[DFT (PBEsol)] CuInP2S6-type monolayer of CuGaP2Se6 at the transition state of uniform polarization reversal, the polar form is taken with its dipole pointing up, doped by two symmetric gates, carriers at 300 K, atoms held fixed (remark: not checked against measurements): electronic free energy relative to its polar form with 10×10¹³ holes per cm² = -106.53 meV per 10-atom cell, electronic free energy relative to its polar form with 3×10¹³ holes per cm² = -13.46 meV per 10-atom cell, electronic free energy relative to its polar form with 1×10¹³ holes per cm² = 16.33 meV per 10-atom cell, electronic free energy relative to its polar form with no carriers = 31.68 meV per 10-atom cell, electronic free energy relative to its polar form with 1×10¹³ electrons per cm² = 31.95 meV per 10-atom cell, electronic free energy relative to its polar form with 3×10¹³ electrons per cm² = 28.03 meV per 10-atom cell